Simulation summary

film of BiAlO3(11-20) on MgF2(100) by r2SCAN+rVV10 with HSE06 band edges (remark: this method missed its lab check) => band offset CBM(film) − CBM(substrate) -2.69 eV
film of Gd3GaO6(110) on BiOF(001) by r2SCAN+rVV10 with HSE06 band edges (remark: 4f levels left out; this method missed its lab check) => band offset CBM(film) − CBM(substrate) 1.97 eV
film of Ge4As2Te7(0001) on SrF2(111) by r2SCAN+rVV10 with HSE06 band edges (remark: this method missed its lab check) => band offset CBM(film) − CBM(substrate) -4.09 eV
film of Ba2BiSbO6(10-11) on MgGeP2(100) by r2SCAN+rVV10 with HSE06 band edges (remark: this method missed its lab check) => band offset CBM(film) − CBM(substrate) 0.06 eV